La₃YGePTe₂ (space group Pm, monoclinic) was studied in DFT-r2SCAN, where its density of states within about 0.4 eV of the Fermi level equals 0.317 states/eV per atom, its highest zone-centre vibration of the computed cell equals 249.7 cm⁻¹ and its energy of mixing from La4GePTe2 and Y4GePTe2 in the P2/m structure equals 19.23 meV/atom.
Within DFT-HSE06, Hf₁₀PbSi (space group C2/m, monoclinic) (on the lattice of Ti10PbSi) is found to have a density of states within about 0.4 eV of the Fermi level of 0.611 states/eV per atom.
sodium diselenide (space group P-62m, hexagonal) was studied in DFT (LDA) (remark: doubtful), where its density of states within about 0.4 eV of the Fermi level equals 0.408 states/eV per atom.
Zr₂CoAl₈ (space group P4/mmm, tetragonal) was studied in DFT-PBEsol, where its density of states within about 0.4 eV of the Fermi level equals 0.373 states/eV per atom, its shear modulus (Hill average) equals 78.03 GPa, its Young's modulus (Hill average) equals 191.0 GPa, its elastic constant C11 equals 222.6 GPa, its elastic constant C12 equals 55.47 GPa and its elastic constant C13 equals 63.33 GPa.
Ca₃YLu₂Ir₆ (space group Cmmm, orthorhombic) was studied in HSE12, where its density of states within about 0.4 eV of the Fermi level equals 0.287 states/eV per atom.
Within DFT-PBEsol, LuScN₂ (space group P3m1, trigonal) is found to have a density of states within about 0.4 eV of the Fermi level of 0.052 states/eV per atom, a shear modulus (Hill average) of 156.2 GPa, a Young's modulus (Hill average) of 370.6 GPa, an elastic constant C11 of 404.1 GPa, an elastic constant C12 of 94.16 GPa and an elastic constant C13 of 92.41 GPa.
LaYSc2Sb2 (space group Imma) was studied in WC, where its density of states within about 0.4 eV of the Fermi level equals 1.085 states/eV per atom.
Within DFT-PBEsol, Pt₆SnPb₅ (space group R32, rhombohedral) (-1.5% biaxial strain in the (0001) plane) is found to have a density of states within about 0.4 eV of the Fermi level of 0.442 states/eV per atom, an energy relative to the unstrained cell of 6.546 meV/atom and a mean in-plane stress, positive in tension of -3.254 GPa.
Within DFT (LDA), Ta₂NbRu₆Pt₃ (space group C2/m, monoclinic) (at 6 GPa) is found to have a density of states within about 0.4 eV of the Fermi level of 0.727 states/eV per atom.
Co₃Ge (space group Pm-3m, cubic) was studied in DFT-r2SCAN, where its density of states within about 0.4 eV of the Fermi level equals 1.083 states/eV per atom, its spin polarisation near the Fermi level equals -58.47 % and its largest spin moment on one atom equals 1.697 μB.
Sr₄Sc₄In₃Ga (space group I4mm, tetragonal) was studied in DFT-r2SCAN, where its density of states within about 0.4 eV of the Fermi level equals 0.597 states/eV per atom, its highest zone-centre vibration of the computed cell equals 232.0 cm⁻¹ and its energy of mixing from SrScIn and SrScGa in the P4/nmm structure equals 4.391 meV/atom.
Within rVV10, Mo₂O₂I₇Br (space group P1, triclinic) is found to have a density of states within about 0.4 eV of the Fermi level of 0.591 states/eV per atom.
Within LDA (VWN), TiW₄ (space group P-1, triclinic) is found to have a density of states within about 0.4 eV of the Fermi level of 0.640 states/eV per atom.
Within DFT-PBEsol, Sc₅Nb₂O₁₂ (space group C2/m, monoclinic) (-0.5% biaxial strain in the (100) plane) is found to have a density of states within about 0.4 eV of the Fermi level of 0.059 states/eV per atom, an energy relative to the unstrained cell of 0.472 meV/atom and a mean in-plane stress, positive in tension of -1.355 GPa.
YGe (space group P2₁/m, monoclinic) was studied in rev-vdW-DF2, where its density of states within about 0.4 eV of the Fermi level equals 0.525 states/eV per atom.
Within r2SCAN+rVV10, Ti₅MoAl₂C₄ (space group P-3m1, trigonal) is found to have a density of states within about 0.4 eV of the Fermi level of 0.329 states/eV per atom.
Al₅N₄P (space group Imm2, orthorhombic) was studied in r2SCAN+SOC, where its density of states within about 0.4 eV of the Fermi level equals 0.038 states/eV per atom.
Within DFT-r2SCAN, VTaNbC₃ (space group P-3m1, trigonal) is found to have a density of states within about 0.4 eV of the Fermi level of 0.405 states/eV per atom.
ZrTi₂N₃ (space group P4/mmm, tetragonal) was studied in DFT (LDA), where its density of states within about 0.4 eV of the Fermi level equals 0.409 states/eV per atom.
barium disilicide (space group P6₃/mmc, hexagonal) was studied in DFT-r2SCAN, where its density of states within about 0.4 eV of the Fermi level equals 0.270 states/eV per atom, its Drude plasma energy (mean over directions) equals 3.499 eV, its Drude plasma energy (in the basal plane) equals 3.585 eV, its Drude plasma energy (along c) equals 3.321 eV, its resistivity times mean free path, ρλ (mean over directions) equals 27.45 10⁻¹⁶ Ω m² and its resistivity times mean free path, ρλ (in the basal plane) equals 26.76 10⁻¹⁶ Ω m².
Sc₄Au₆LiCu (space group I4mm, tetragonal) was studied in DFT-r2SCAN, where its density of states within about 0.4 eV of the Fermi level equals 0.339 states/eV per atom.
Within r2SCAN+rVV10, CoIr₂NiSi₂ (space group I-4, tetragonal) is found to have a density of states within about 0.4 eV of the Fermi level of 0.713 states/eV per atom and an energy of mixing from Ir3NiSi2 and Co3NiSi2 in the P-4m2 structure of 21.35 meV/atom.
Sc6CuAuIn4 (space group I4/mmm) (+3% biaxial strain in the (001) plane) was studied in DFT-PBEsol, where its density of states within about 0.4 eV of the Fermi level equals 0.799 states/eV per atom, its energy relative to the unstrained cell equals 6.156 meV/atom and its mean in-plane stress, positive in tension equals 1.456 GPa.
Within optPBE-vdW, Na2LiFe3O6 (space group C2/m) is found to have a density of states within about 0.4 eV of the Fermi level of 0.594 states/eV per atom, a spin polarisation near the Fermi level of -6.58 % and a largest spin moment on one atom of 3.906 μB.
Within HISS, HfNb₂C₂ (space group C2/m, monoclinic) is found to have a density of states within about 0.4 eV of the Fermi level of 0.238 states/eV per atom.
La2W4PbSiGe2C2 (space group I4mm) was studied in rev-vdW-DF2, where its density of states within about 0.4 eV of the Fermi level equals 0.508 states/eV per atom and its energy of mixing from La2W4SiGe3C2 and La2W4Pb3SiC2 in the I4mm structure equals 1.835 meV/atom.
HfZr₂Ni₃ (space group P4/mmm, tetragonal) was studied in DFT-r2SCAN, where its density of states within about 0.4 eV of the Fermi level equals 1.013 states/eV per atom and its highest zone-centre vibration of the computed cell equals 198.0 cm⁻¹.
Within r2SCAN-L, LaHgHfAs₃ (space group P2₁/m, monoclinic) is found to have a density of states within about 0.4 eV of the Fermi level of 0.238 states/eV per atom.
In₅GaTe₄ (space group C2/m, monoclinic) was studied in DFT-PBEsol, where its density of states within about 0.4 eV of the Fermi level equals 0.330 states/eV per atom, its shear modulus (Hill average) equals 20.43 GPa, its Young's modulus (Hill average) equals 51.92 GPa, its highest zone-centre vibration of the computed cell equals 124.5 cm⁻¹, its energy of mixing from In3Te2 and Ga3Te2 in the R-3m structure equals 4.482 meV/atom and its Poisson's ratio (Hill average) equals 0.271.
Ni₅PdB₆ (space group Cm, monoclinic) was studied in r2SCAN+rVV10, where its density of states within about 0.4 eV of the Fermi level equals 0.273 states/eV per atom.
Within optB88-vdW, Cd₂InBi (space group P4/mmm, tetragonal) is found to have a density of states within about 0.4 eV of the Fermi level of 0.474 states/eV per atom.
Y₆Zn₃AlGa₂ (space group Immm, orthorhombic) (+3.6% uniaxial strain along [001]) was studied in MS1, where its density of states within about 0.4 eV of the Fermi level equals 0.603 states/eV per atom.